{"formula": "SiO2(101) (α-cristobalite, 4.9 single silanols/nm²)", "case": "band of the Mo-N stretch of N bonded to two C and Mo (3 modes per cell) at the reacting site before the step O-Mo(NMe2)3* → O-MoH(NMe2)2* + MeN=CH2 (earlier: Mo(NMe2)4 binds at O-H and loses NMe2 as HNMe2), 1.6 nm² cell", "xc": "r2SCAN+rVV10", "remark": "such values missed their lab check in r2SCAN+rVV10; less sure, as it couples to atoms that were held", "lowest harmonic frequency in the band [cm-1]": 537, "ν̃_harm of the band's highest-wavenumber component [cm-1]": 585, "ω_harm for an E-field along the surface normal [cm-1]": 558, "band position (harmonic, electric vector parallel to the surface) [cm-1]": 546}